Relaxed structures from a DFT study of a recoiling Ga atom in InGaAs2; CuAu-ordered zinc blende structure, bonded to 4 As, 144-atom cell at 0 K, 25° from pointing at a bonded neighbour, on a line that passes 1.0 Å from the As atom 2.3 Å ahead

They can include metastable forms, forms that only their symmetry keeps from distorting, and reference structures, such as a clean host or a free molecule. Many lattices were held, and may come from another functional. Learned potentials proposed many of the starting structures, and made any amorphous part.

A supercell after a recoil (72 As, 36 Ga and 36 In atoms), relaxed in r2SCAN:
144
Lattice="12.4592 0 11.8422 0 12.4592 11.8422 -12.4592 0 11.8422" pbc="T T T"
In 0.114 4.078 5.882
As -4.05 2.024 7.485
As 0.051 2.038 7.535
As 4.266 2.042 7.451
As 0.095 6.151 7.485
Ga 2.176 2.037 8.825
Ga 2.199 6.145 8.804
Ga -6.097 2.024 8.878
Ga -2.037 2.02 8.928
Ga 6.306 2.064 8.865
Ga -1.97 6.219 8.868
As 2.134 4.097 10.205
As 6.309 4.13 10.228
As 2.187 8.227 10.164
As -1.941 8.29 10.203
As -5.999 4.147 10.291
As -2.065 4.161 10.294
As -2.152 0.041 10.408
In -8.277 0.018 11.737
In 0.075 0.054 11.807
As -4.016 3.943 11.838
In -8.174 4.051 11.839
In 4.218 4.1 11.811
In -4.037 8.239 11.752
In 0.137 8.251 11.8
In 0.087 4.057 11.876
In -4.319 0.273 12.079
As -4.013 6.059 13.236
As -8.182 1.994 13.419
As 4.251 2.027 13.409
As 8.407 2.011 13.385
As 0.129 6.187 13.401
As 4.242 6.18 13.405
As 0.091 10.337 13.388
As 0.018 2.029 13.501
In -5.522 1.802 14.26
Ga -2.386 2.115 14.526
Ga -10.277 2.028 14.722
Ga 2.152 2.041 14.747
Ga 6.335 2.003 14.748
Ga 10.48 2.006 14.741
Ga -6.088 6.096 14.708
Ga 6.325 6.129 14.749
Ga -1.945 6.121 14.755
Ga 2.181 6.193 14.794
Ga -1.978 10.327 14.753
Ga 2.136 10.344 14.784
As -5.996 3.988 15.97
As -1.983 0.012 16.088
As -10.264 4.089 16.12
As -1.927 4.09 16.117
As 2.186 4.112 16.139
As 6.34 4.072 16.125
As 10.502 4.075 16.116
As -6.076 8.207 16.072
As -1.995 8.24 16.087
As 6.304 8.186 16.122
As -1.97 12.402 16.122
As 2.167 12.429 16.136
As 2.156 8.276 16.16
In -8.096 4.052 17.6
In 0.105 4.149 17.729
In 4.263 4.101 17.721
In 8.424 4.075 17.708
In -4.01 4.22 17.663
In -8.16 8.225 17.685
In 4.242 8.249 17.748
In -4.038 8.278 17.729
In 0.055 8.284 17.747
In -4.047 12.41 17.722
In 4.266 12.417 17.704
In 8.428 8.138 17.762
In 0.089 12.425 17.752
In -3.997 0.127 17.899
As 0.099 2.046 19.298
As 4.282 2.047 19.343
As -8.172 6.125 19.259
As -4.047 6.22 19.343
As 0.116 6.209 19.346
As 4.279 6.163 19.343
As -8.201 10.308 19.285
As 4.244 10.345 19.318
As 8.409 10.325 19.338
As -4.058 10.353 19.335
As -4.047 2.211 19.396
As 8.417 6.109 19.37
As 0.035 10.369 19.376
Ga -10.282 10.305 20.645
Ga 2.172 2.03 20.658
Ga -1.941 2.078 20.708
Ga -6.136 6.189 20.681
Ga -1.964 6.215 20.697
Ga 2.195 6.196 20.694
Ga 6.346 6.208 20.718
Ga -6.144 10.337 20.673
Ga 2.156 10.351 20.68
Ga 6.32 10.36 20.684
Ga 10.497 10.354 20.68
Ga -2.045 10.421 20.789
As 2.236 4.104 22.03
As -6.134 8.265 22.048
As 2.197 8.271 22.044
As 6.321 8.286 22.048
As -10.328 12.391 21.985
As -6.157 12.398 22.041
As 2.153 12.428 22.04
As 6.313 12.431 22.045
As 10.477 12.433 22.034
As -1.945 4.143 22.072
As -1.977 8.292 22.075
In -4.048 4.102 23.642
In 0.159 4.103 23.635
In -8.22 8.236 23.626
In 0.123 8.256 23.637
In -12.364 12.413 23.629
In 4.231 12.423 23.643
In 8.4 12.392 23.629
In -4.059 8.269 23.651
In 4.254 8.257 23.662
As 0.096 2.025 25.227
As -4.047 6.179 25.243
As 0.132 6.176 25.228
As 4.266 6.166 25.233
As 4.281 10.341 25.243
As 8.416 10.3 25.223
As -8.322 10.356 25.161
As -4.052 10.386 25.219
As 0.218 10.368 25.177
Ga -6.288 10.268 26.517
Ga -1.811 10.338 26.54
Ga -1.947 6.135 26.579
Ga 2.195 6.174 26.61
Ga 6.353 10.315 26.6
Ga 2.229 10.353 26.627
As -1.932 8.199 27.94
As 2.198 8.255 27.964
Ga -4.047 10.423 28.011
As -6.071 12.355 27.977
As 2.184 12.431 27.984
As 6.339 12.394 27.966
In 0.077 12.408 29.549
In 0.123 8.236 29.569
In 4.268 12.42 29.578
As 0.098 10.325 31.143

A supercell after a recoil (72 As, 36 Ga and 36 In atoms), relaxed in r2SCAN:
144
Lattice="12.4592 0 11.8422 0 12.4592 11.8422 -12.4592 0 11.8422" pbc="T T T"
In 4.289 0.004 5.839
In 0.063 4.115 5.885
As -4.006 2.053 7.407
As 0.049 2.047 7.512
As 4.226 2.025 7.513
As -0.046 6.159 7.518
Ga -6.075 2.093 8.73
Ga -2.274 6.321 8.677
Ga -2.029 1.852 8.873
Ga 2.138 2.032 8.857
Ga 6.322 2.032 8.857
Ga 2.075 6.186 8.855
As -5.898 4.241 9.981
As -6.199 0.04 10.146
As 2.051 4.109 10.221
As 6.295 4.116 10.216
As -2.054 8.304 10.18
As 2.135 8.267 10.203
As -3.57 5.113 10.438
As -2.366 3.157 10.966
In -8.271 0.022 11.776
In 4.184 4.111 11.786
In -7.984 4.211 11.776
In 0.036 8.242 11.767
In -0.004 4.048 11.878
In -4.074 7.961 11.868
As -8.294 2.111 13.337
In -3.93 2.885 13.294
As 4.289 2.035 13.388
As 8.408 2.001 13.368
As 0.007 6.184 13.401
As 4.215 6.196 13.371
As 0.058 10.329 13.365
As 0.224 2.003 13.483
As -4.082 5.83 13.54
Ga -6.181 2.112 14.57
Ga 6.352 2.039 14.738
Ga 10.47 2.042 14.73
Ga -10.334 2.07 14.749
Ga 2.127 6.179 14.719
Ga 6.303 6.21 14.72
Ga -2.009 10.323 14.741
Ga 2.124 10.37 14.732
Ga 2.267 2.003 14.797
Ga -1.894 2.133 14.759
Ga -6.102 6.175 14.883
Ga -2.027 6.157 14.866
As -6.111 0.068 16.04
As 6.253 8.347 16
As -1.944 0.031 16.118
As 2.167 4.114 16.11
As 6.325 4.125 16.082
As 10.484 4.125 16.083
As -1.998 8.278 16.146
As 2.136 8.277 16.065
As -1.962 12.415 16.086
As 2.175 12.444 16.113
As -10.295 4.115 16.154
As -6.165 4.067 16.169
As -6.159 8.281 16.176
As -1.883 4.13 16.264
In 8.345 8.441 17.528
In 4.216 8.334 17.648
In -4.043 0.027 17.675
In -4.051 4.116 17.726
In 4.248 4.139 17.675
In 8.406 4.16 17.662
In -4.071 8.267 17.744
In 0.097 8.26 17.704
In -4.023 12.405 17.688
In 0.093 12.437 17.718
In -8.221 4.094 17.768
In 0.173 4.143 17.816
In -8.242 8.256 17.756
As 8.24 6.369 19.039
As 4.154 6.249 19.218
As -4.061 2.055 19.335
As 4.266 2.07 19.291
As -4.09 6.188 19.336
As -8.222 10.348 19.341
As 0.119 10.336 19.294
As -4.051 10.353 19.327
As 4.269 10.373 19.289
As 8.388 10.399 19.268
As 0.122 2.039 19.359
As -8.274 6.181 19.357
As 0.097 6.23 19.367
Ga 6.23 6.307 20.492
Ga -1.954 10.204 20.648
Ga -1.981 2.038 20.695
Ga 2.207 2.067 20.689
Ga -6.169 6.196 20.698
Ga -2.004 6.15 20.691
Ga 2.17 6.234 20.697
Ga -10.316 10.344 20.683
Ga -6.136 10.348 20.68
Ga 6.342 10.343 20.673
Ga 2.192 10.357 20.665
Ga 10.442 10.377 20.676
As 2.319 4.153 22.048
As 6.341 8.249 22.034
As -1.903 12.235 22.025
As -10.318 12.434 22.02
As 2.175 12.417 22.048
As 10.454 12.429 22.049
As -1.947 4.098 22.064
As -1.977 8.202 22.066
As -6.15 8.29 22.061
As 2.203 8.3 22.057
As 6.324 12.406 22.051
In -4.075 12.292 23.437
In -4.059 4.107 23.635
In 0.183 4.125 23.617
In -8.244 8.289 23.641
In -4.063 8.32 23.646
In 0.121 8.27 23.643
In -12.385 12.42 23.634
In 4.25 12.409 23.65
In 4.279 8.28 23.656
In 8.388 12.325 23.662
In 0.139 12.431 23.688
As 0.078 2.049 25.214
As -4.064 6.215 25.219
As 0.123 6.189 25.229
As 8.381 10.196 25.219
As 0.131 10.34 25.245
As -8.264 10.4 25.192
As 4.308 6.221 25.286
As 4.255 10.344 25.264
As -4.059 10.443 25.265
Ga -1.974 6.208 26.568
Ga 2.191 6.177 26.607
Ga 2.189 10.328 26.64
Ga 6.338 10.331 26.616
Ga -6.204 10.444 26.553
Ga -1.928 10.419 26.603
As -1.972 8.311 27.901
As 2.147 8.244 27.995
As 2.204 12.398 28.009
As 6.345 12.423 27.959
In 0.043 8.242 29.583
In 0.109 12.429 29.586
In 4.288 12.413 29.579
As 0.071 10.334 31.164
